crystal & space group & case & theory & longest distance from Cd to its first shell of neighbours [Å] & change in volume [%] \\
\hline
Cd4SSe3 & Pmn2_1 & at a pressure of 6 GPa & HSE & 2.582 & -8.886 \\